DFT results

V6GaSb (Pm-3, No. 200), constrained to the V6SnSb lattice
functional: r²SCAN+SOC
density of states N(E) averaged over approximately E_F ± 0.2 eV: 1.494 states/eV per atom

ordered Sn0.125Ge0.125Si0.75 (P-42m, No. 111), (001)-plane biaxial strain: +2.4%, cell clamped out of plane
functional: DFT (r2SCAN)
calculated bandgap: 0.44 eV

L12 NbRu3 (Pm-3m, No. 221), under biaxial strain of -2.4% in the (111) plane
functional: DFT (r2SCAN)
calculated bandgap: 0.00 eV
experiment: unstrained NbRu3 (phase not stated): band gap 0 eV (a metal, no gap)

Ga3BP4 (Cm, No. 8)
functional: GAM
enthalpy of formation: -0.14 eV per atom

SrLu2S2H4 (I4/mmm, No. 139), -0.5% axial strain in the [100] direction
functional: AM05
mean atomic volume: 14.1 A^3/atom

TiNbAu (P-3m1, No. 164)
functional: DFT (r2SCAN)
room-temperature resistivity: 76.9 uOhm cm

Zr4P2Se3S (Pm), -2.25% uniaxial strain along [100]
functional: rVV10
strain energy per atom: 4.587 meV atom⁻¹
uniaxial normal stress (compression negative): -2.920 GPa

In2PtAg (P4/mmm, No. 123)
functional: WC
remark: doubtful: it relaxed to a cell whose proportions differ from the given one's by over 8%
enthalpy of formation: -0.18 eV per atom

BaMgO2 (Pnma, No. 62)
functional: rigid-ion Morse (force field)
frequency of the lowest Γ-point optical mode (negative values denote imaginary frequencies): 33.40 cm⁻¹

AlBSb2 (Pmn21)
functional: DFT (r2SCAN)
ρ: 4.998 g/cm^3
mean nearest-neighbour (NN) spacing: 2.384 angstrom
length of lattice vector a: 3.976 angstrom
unit-cell parameter b: 7.158 angstrom
length of lattice vector c: 6.568 angstrom
average Sb-site bond length (first coordination sphere): 2.356 angstrom

Pb2MgS2Se (P-3m1, No. 164)
functional: PET-OMAD-S (machine-learned potential)
elastic constant C44: 44.19 GPa
Poisson's ratio (Hill): 0.277
longitudinal wave velocity of the polycrystalline aggregate: 3.789 km/s
v_t (polycrystal): 2.103 km/s
Θ_D (elastic): 243.0 K

Li2ZnGeSe4 (I-42m, No. 121)
functional: DFT (PBEsol)
frequency of the lowest Γ-point optical mode (negative values denote imaginary frequencies): 65.80 cm⁻¹

CaZnO2 (Cmcm, No. 63)
functional: DFT (PBEsol)
mean atomic volume: 12.2 A^3/atom

CsPSO2 (Immm, No. 71)
functional: PBEsol+D3(BJ)
remark: doubtful: it relaxed to a cell whose proportions differ from the given one's by over 8%
average electron effective mass: 1.66 m_0

BaSrPdAg (Amm2, No. 38), under biaxial strain of -2% in the (001) plane
functional: DFT (PBEsol)
mean atomic volume: 29.1 A^3/atom

Tl2PbGeBr6 (R3, No. 146)
functional: hybrid DFT (HSE06)
calculated min. direct gap: 2.858 eV

Rb2ZrCl2I4 (C2/m, No. 12), under biaxial strain of +1% in the (001) plane
functional: DFT (PBEsol)
mean atomic volume: 37.3 A^3/atom

HfSi3C4 (P-4m2, No. 115)
functional: M08-SO
calculated min. direct gap: 4.235 eV

Cu3Au-type VIr3, +3% axial strain in the [001] direction
functional: SevenNet-l3i5 (machine-learned potential)
frequency of the lowest Γ-point optical mode (negative values denote imaginary frequencies): 62.45 cm⁻¹

BaAg2Si2 (I4/mmm)
functional: r²SCAN-L
enthalpy of formation: -0.24 eV per atom

ZrSn3O8 (I-42m, No. 121)
functional: MS-PBEl
enthalpy of formation: -1.93 eV per atom

Co2HfGe2 (I4/mmm, No. 139)
functional: HSE12s
density of states N(E) averaged over approximately E_F ± 0.2 eV: 0.311 states/eV per atom

Hf8Al3Pb (P422, No. 89)
functional: DFT (PBEsol)
longitudinal wave velocity of the polycrystalline aggregate: 4.059 km/s
v_t (polycrystal): 2.243 km/s
Θ_D (elastic): 272.1 K

V2Ru2PtAu3 (Fmmm, No. 69)
functional: DFT (LDA)
remark: doubtful: it includes the strain energy of another functional's geometry
mixing enthalpy with respect to P4/mmm VRuPt2 and P4/mmm VRuAu2: 29.33 meV atom⁻¹